Calculated properties

the gas-phase reaction MoO2(acac)2 + SiH3NHSiH3 → MoO2(N(SiH3)2)(acac) + Hacac (second reactant: a molecular model of an imide bridge; surface modeled: silicon nitride; Hacac: acetylacetone (enol), acac: acetylacetonate) was studied in ωB97M-V//ωB97X-D3(BJ) (ωB97X-V for some structures), where its Eckart transmission coefficient for the highest-energy transition state at 100 °C equals 1, its Eckart transmission coefficient for the highest-energy transition state at 200 °C equals 1, its Eckart transmission coefficient for the highest-energy transition state at 300 °C equals 1 and its Eckart transmission coefficient for the highest-energy transition state at 400 °C equals 1.

the reaction Al(CH3CH(CH2)CH3)2(acac)* → Al(CH3CH(CH2)CH3)2* + acac* on Al/Cu-terminated θ-CuAl2(101) (acac: acetylacetonate) was studied in harmonic transition-state theory on optB88-vdW//rev-vdW-DF2 (remark: the same calculation in rev-vdW-DF2 missed its lab check on barriers), where its log10 of the reverse rate constant in s⁻¹ at 300 °C, per site at unit coverages equals 11.2 and its log₁₀ of the surface reaction probability per collision from the gas phase at 300 °C equals 0.0.

Within harmonic transition-state theory on r2SCAN+rVV10//rev-vdW-DF2, the surface reaction CH3O(ads) + NH3(ads) → CH3OH(ads) + NH2(ads) on Hf/N-terminated HfN(100) (remark: the same calculation in rev-vdW-DF2 missed its lab check on barriers; a lower minimum lies just before the saddle) is found to have a log10 of the forward rate constant in site⁻¹ s⁻¹ at 200 °C and unit coverages of 0.8, a log10 of the forward rate constant in site⁻¹ s⁻¹ at 300 °C and unit coverages of 2.6 and a log10 of the forward rate constant in site⁻¹ s⁻¹ at 400 °C and unit coverages of 4.0.

Within LC-ωPBE-D3(BJ)/SMD//B3LYP-D4, HF/H3O⁺ cleavage of the Si-O bond in Si(C6H5)(OH)2-OSiH3, a cluster model of a low-k film or silane monolayer, in aqueous solution (associative route in 1 M pre-associated etchant with 3 extra explicit solvent waters) (remark: this method missed its lab check; the change with temperature is unreliable) is found to have a log10(k_Eyring/s⁻¹) per bond at 80 °C with 1 mol/L pre-associated etchant of 3.2.

a Si vacancy near the interface of SiO2 on the polar faces of 4H-SiC (model 4) (1.3 Å into the 4H-SiC from interface 2, the C face, (000-1), of 4H-SiC against SiO2, at a site bonded to 4 C) was studied in TASK (remark: one site in one model; the defect moves or rebonds away from this site; includes a wider rearrangement of the stack; its rebonding leaves an atom further out short of a bond; not converged with the cell's size; the same calculation in HSE06 missed its lab check), where its effective correlation energy U (negative for negative-U behavior), charge state +1 equals 1.34 eV and its effective correlation energy U (negative for negative-U behavior), charge state 0 equals 0.00 eV.

Within LAK on r2SCAN geometries, an O atom (bonded to 1 In, 1 Ga and 2 Zn; 2.75 Å from the defect) at an O vacancy holding two H (charge 0; as two H on metals; the missing O was bonded to 2 In and 2 Zn; nearest metals Zn at 1.8 Å, In at 2.2 Å, In at 2.4 Å, Zn at 2.6 Å and Ga at 3.3 Å) in amorphous In-Ga-Zn oxide (In:Ga:Zn = 1:1:2) (remark: such values missed their lab check; a learned potential made the glass) is found to have a ¹⁷O C_Q of 1.67 MHz.

Within r2SCAN, a Ga atom (bonded to 5 O; to 4 O without the defect; 3.76 Å from the defect) at an O vacancy with one H 2.9 Å away (charge -1; as H on metal; the missing O was bonded to 2 In, 1 Ga and 1 Zn; the metals nearest to the vacant site are Ga at 1.6 Å, In at 1.9 Å, Zn at 2.3 Å, In at 2.3 Å and Zn at 3.0 Å) in amorphous In-Ga-Zn oxide (In:Ga:Zn = 2:1:1) (remark: not checked against measurements; a learned potential made the glass; it may ionize in a larger cell; metals trap two of the electrons, and in HSE06 such forms are almost never as stable as charge +1; without the cell's charged background, about 0.2 eV higher per unit of positive charge; with the core hole its sign may differ) is found to have an initial-state chemical shift of the Ga 1s binding energy from its mean in the defect-free film of -0.09 eV and an initial-state ΔBE(Ga 1s) vs. the same atom without the defect of 0.04 eV.

A surface Mo atom (bonded to 2 O and 10 Mo, and to N of the adsorbate; 1.0 Å below the adsorbate-free surface's top heavy atom; one of 2 alike) beside reacted Zr(NEtMe)4 (split into C9H24N3Zr (on Mo and O) and C3H8N (on Mo)) on O-covered Mo(110) (0.50 ML, threefold sites, 2×1) (θ = 0.55 nm⁻²) was studied in r2SCAN ΔSCF on r2SCAN+rVV10 geometries (remark: its lab check passed, but had no case like this; other products may be lower), where its binding energy of the Mo 3d5/2 photoemission line (zero at the Fermi level, calibrated using one measured line) equals 228.34 eV, its Mo 3d5/2 BE shift from the substrate signal equals 0.45 eV, its Mo 3d5/2 initial-state shift vs. the substrate line equals 0.49 eV and its final-state (screening) contribution to the Mo 3d5/2 binding energy shift from the substrate line equals -0.04 eV.

The (Cl_O–Be_Ga) defect complex in beta-Ga2O3 (C2/m, No. 12) (charge +1, spin 1/2, on the Ga site with 4 O at a mean 1.84 Å and the O site with 3 Ga at a mean 1.91 Å, about C1 symmetry, nucleus: O with 1 Be at 1.68 Å and 2 Ga at 1.94 to 2.10 Å, with the most spin) was studied in HSE06, where its isotropic ¹⁷O hyperfine constant A_iso equals -71.8 MHz, its ¹⁷O anisotropic HFCC A_aniso (A∥ = A_iso + 2A_aniso) equals -101 MHz, its C_Q(¹⁷O) equals -7.98 MHz, its EFG asymmetry (V_xx − V_yy)/V_zz equals 0.29, its Voronoi atomic spin population ρ equals 0.638 electrons and its s-projected spin magnetization within the atom's PAW sphere equals 0.013 electrons.

Within RPBE on rescaled r2SCAN geometries, a single He atom inserted into amorphous WSi2 (single model, transition state limiting the easiest long-range path, neighbours W (2.05 Å), Si (2.21 Å), Si (2.36 Å), ZPE not included) (remark: not checked against measurements; for H in metallic glasses such barriers are mostly above the measured ones; a learned potential made the glass) is found to have an activation energy of permeation per atom, from He gas of 3.91 eV.

Ga on As's site next to Si on As's site in zinc-blende GaAs (F-43m) (charge +1, spin 1, about Cs symmetry, nucleus: Si with 4 Ga at 2.36 to 2.45 Å, part of the defect, 4.05 Å from the atom with the most spin) was studied in HSE06 (remark: the ground state is unsure; the isotropic part lacks core polarization), where its A_iso(²⁹Si) equals -0.08 MHz and its ²⁹Si anisotropic hyperfine parameter b (with A∥ = a + 2b) equals 0.81 MHz.

The reaction Si-C + CH3OH → Si-OCH3 + H-C of one molecule with one Si-C bond in non-crystalline SiC hydrogenated to 42 at.% H (cell formula Si40C44H60) (one 1.91 Å Si–C bond chosen for a low transition state, attacked Si bonded to 1 H and 3 C, leaving C bonded to 1 H and 3 Si at 101°, 103° and 131° to the bond) was studied in rev-vdW-DF2 on r2SCAN+rVV10 geometries (remark: not checked against measurements; the glass is a bond-switching model), where its energy of the pre-reaction complex relative to the gas-phase molecule and the bare glass equals 0.42 eV.

Within PBEsol, the 180° domain wall on (21-30) in wurtzite AgI (an IDB* with a kink every 2½ cells, whose step moves those kinks) (remark: not checked against measurements; the functionals may have ended in unlike forms of the wall; a lower form on the path isn't counted) is found to have a DW energy of 13 mJ/m².

The (F_O–F_O) defect complex in MgO (charge 0, atom: Mg with 5 O at 2.07 to 2.14 Å and 1 F at 2.09 Å, 2.1 Å from the defect) was studied in PBEsol ΔSCF on r2SCAN geometries (remark: such values missed their lab check, which had only other elements; the frozen core may make Mg's shifts 10 to 20% too large; less sure, as charge may have moved towards the hole), where its change in magnesium 2p binding energy from its perfect-crystal value equals 0.10 eV.

The (Vac_O–Ge_Al) defect complex in sapphire (Al2O3) (μ_tot(q = +3) = 0 μB, μ_tot(q = +2) = 1 μB, q = +2 in a metastable atomic configuration) was studied in HISS (remark: one charge is never the lowest (negative U); the pair isn't bound at some charges; such values missed their lab check), where its Franck–Condon shift d_FC in charge state +3, from the geometry of charge state +2 equals 1.75 eV, its Huang–Rhys S of the final charge state +3 after a vertical transition at the geometry of charge state +2 equals 30, its energy of the effective phonon mode at charge +3, 1D configuration coordinate for the +3/+2 transition equals 51 meV, its Franck–Condon shift d_FC in charge state +2, from the geometry of charge state +3 equals 1.69 eV, its Huang–Rhys S of the final charge state +2 after a vertical transition at the geometry of charge state +3 equals 29 and its energy of the effective phonon mode at charge +2, 1D configuration coordinate for the +3/+2 transition equals 51 meV.

Within PBEsol, sigma-5 (210)[001] symmetric tilt grain boundary in fcc Rh with Ge impurity (one segregated atom for every 0.81 nm² of boundary) (remark: only its sign in r2SCAN was checked against measurements) is found to have an effect of solute on work of separation, per solute atom, Rice-Wang (positive = cohesion-enhancing, negative = embrittling), ground-state solute site on either fracture surface of -0.85 eV.

The reaction WF6 → WF5* + F* (dissociative adsorption) on bare TiN film surface, (100) orientation (A = 1.16 nm² per surface cell) was studied in transition-state theory on RPBE//r2SCAN+rVV10 (remark: r2SCAN+rVV10 missed its lab check on barriers; its electronic state is in doubt; the path was followed in a higher electronic state), where its log10(k/s⁻¹) from the adsorbed state at 100 °C equals 6.8, its log10(k/s⁻¹) from the adsorbed state at 200 °C equals 8.1, its log10(k/s⁻¹) from the adsorbed state at 300 °C equals 9.0 and its log10(k/s⁻¹) from the adsorbed state at 400 °C equals 9.6.

A B_i center in ordered In0.25Al0.75As (P-43m, No. 215) (ordered phase of the alloy) was studied in r2SCAN with HSE06 band edges (remark: a lower state may be missing; a charge may not be stable), where its charge-state transition level (+1/0) referenced to the VBM equals 1.43 eV, its donor ionization energy (+1/0) equals 0.72 eV, its acceptor ionization energy (0/-1) equals 1.52 eV and its charge-state transition level (0/-1) under the CBM equals 0.63 eV.

Bi on B's site beside a vacancy of N in free-standing monolayer h-BN was studied in r2SCAN+rVV10 (remark: depends on the cell's size; not checked against measurements), where its formation energy when neutral (from solid Bi, α-B and N2 gas) equals 9.66 eV.

A B_Al center in luzonite-type Ga0.75Al0.25As (ordered phase of the alloy) was studied in DD-RSH-CAM, where its only stable charge state q equals 0.00 e.

Within PBEsol, wurtzite ZnO with Cd on 25% of the cation sites ((0001) film at 0% biaxial strain, one quasi-random Zn36Cd12O48 cell) (remark: the same calculation in r2SCAN+rVV10 missed its lab check; the gap is narrow, which makes responses unsure) is found to have an ion-clamped dielectric constant perpendicular to c of 6.84 and an ion-clamped dielectric constant parallel to c of 6.57.

Within DD-PBE0 on HSE06 geometries, a Co_Ti center in anatase O2Ti (charge +1, spin 1, about Cs symmetry, nucleus: O with 1 Co at 1.80 Å and 2 Ti at 2.20 to 2.40 Å, 1.8 Å from the atom with the most spin) (remark: a lower, rearranged state exists) is found to have an isotropic ¹⁷O hyperfine constant A_iso of -25.8 MHz, a ¹⁷O anisotropic HFCC A_aniso (A∥ = A_iso + 2A_aniso) of -57.6 MHz, a C_Q(¹⁷O) of -10.4 MHz and a Voronoi atomic spin population ρ of 0.864 electrons.

Within PBEsol, Tm-doped, O-deficient tetragonal HfO2 (P42/nmc) with Tm on 6.25% of cation sites and compensating vacancies on 1.56% of O sites (fully relaxed, single Hf30Tm2O63 SQS) (remark: not checked against measurements) is found to have a short lattice constant of the pseudocubic cell of 5.059 Å, an intermediate edge length of the pseudocubic cell of 5.067 Å and a longest cell edge in the pseudocubic setting of 5.142 Å.

Within r2SCAN, Si3W5 (I4/mcm, No. 140) (W5Si3-type phase, stretched in the [001] direction under uniaxial stress conditions) is found to have a deformation energy ΔE at 1% strain in tension of 1.6 meV per atom, a deformation energy ΔE at 2.5% strain in tension of 9.3 meV per atom and a deformation energy ΔE at 5% strain in tension of 33.0 meV per atom.

Within rev-vdW-DF2//r2SCAN+rVV10, a neutral Sb atom on Si's site in biaxially strained (+3.0%) clean Si(001)-(2×1) (A = 2.51 nm² per surface cell) (remark: r2SCAN+rVV10 missed its lab check; a bare dimer is flat rather than buckled in some state; on this stretched face a flat dimer may be lower; the reference has a trapped carrier, so it depends on that one's depth) is found to have a second-layer (first subsurface layer) segregation energy, referenced to the ninth layer, negative if favourable of -0.46 eV, an E(layer 3, between dimer rows) − E(layer 9) of -0.35 eV, a ΔE_seg (L9 → L4, trough site between dimer rows), <0 favourable of -0.28 eV, a layer-9-to-layer-4 segregation energy, beneath-dimer-row position, negative values favour segregation of -0.24 eV and a layer-9-to-layer-6 segregation energy, negative values favour segregation of -0.12 eV.

interstitial H in amorphous In-Y oxide (In:Y = 5:1) (charge -1, with H bonded to In at 1.81 Å, In at 2.29 Å, In at 2.31 Å, and 2.39 Å from the nearest O) was studied in r2SCAN (remark: a learned potential made the glass; this method's wavenumbers just missed their lab check), where its maximum harmonic vibrational wavenumber of H equals 1522 cm⁻¹ and its Bader net charge on hydrogen equals -0.45 e.

Within r2SCAN on r2SCAN+rVV10 geometries, 2H-WSe2:Sb (P63/mmc, 6.25% Se-site substitution, [Sb] = 2.0×10²¹ cm⁻³) (neutral dopants periodically arranged in the layered bulk, cell fixed to the undoped r2SCAN+rVV10 one, spin-orbit interaction omitted) (remark: not checked against measurements) is found to have an antimony character of the conduction band edge of 3.1 % and a spin splitting at the bottom of the conduction band (E_minority − E_majority) of 0.029 eV.

gaseous Te(NH2)(NEt2)⁻ (doublet, anion of: amido(diethylamido)tellurium) was studied in ωB97X-D3(BJ), where its shortest Te–N bond length (central atom to ligand) equals 2.212 Å, its longest centre–ligand distance r_max(Te–N) equals 2.251 Å and its ∠N–Te–N equals 150 deg.

Within optB88-vdW//rev-vdW-DF2, the reaction H2* + Cl* → HCl* + H* on Si-terminated TaSi2(10-12) precovered with 9.2 Cl per nm² (in-plane cell area 1.53 nm²) (remark: the same calculation in rev-vdW-DF2 missed its lab check on clean surfaces' barriers; the surface itself rearranges; the layer rearranges into a lower form than its reference; the layer rearranges into a higher form than its reference, and a lower one may exist; an adsorbed state may be short-lived; the layer has a lower arrangement that the search missed; may include a further rebuilding of the surface; the layer is metastable) is found to have an E_a relative to separately adsorbed reactants of 1.38 eV.

hexagonal wurtzite CdS (P6₃mc) containing 2.8×10²⁰ In per cm³ on Cd sites, 1.39% of them (ordered doping with neutral centers, lattice parameters constrained to undoped r2SCAN+rVV10 values, excluding spin-orbit coupling) was studied in TASK on r2SCAN geometries (remark: not checked against measurements), where its Fermi level referenced to the CBM in the charged, jellium-compensated undoped cell with as many conduction electrons equals 0.574 eV.

A surface Si atom (bonded to 3 Si, and to Ta of the adsorbate; 0.2 Å below the adsorbate-free surface's top heavy atom) beside intact adsorbed Ta(NtBu)(NEt2)3 on bare Si(100), with buckled dimers (p(2×2)) (coverage 0.42 per nm²) was studied in r2SCAN+rVV10 (remark: at best metastable, as a reacted form is lower), where its d_min(Si–Si) equals 2.33 Å, its Si-Si bond length (max) equals 2.37 Å and its surface–adsorbate Si–Ta bond length equals 2.92 Å.

Si_In-substituted γ-InSe (R3m) at an Si fraction of 3.12% on the In site, 5.3×10²⁰ cm⁻³ (bulk, supercell with neutral dopants, site next to 3 Se and 1 In in the upper (+z) half-layer, fixed undoped r2SCAN+rVV10 lattice, Wyckoff site symmetry 3m, spin-orbit coupling omitted) was studied in HSE06 on r2SCAN+rVV10 geometries (remark: not checked against measurements; another form is close in energy, and other methods may prefer it), where its band velocity at E_F normalised to the undoped value after correction for band folding by the dopant array equals 0.94, its spectral weight of the unfolded band at the Fermi surface equals 94 %, its relative Si weight in the band's Fermi-surface states equals 2.3 % and its pre-doping band weight on the replaced atom at E_F equals 1.3 %.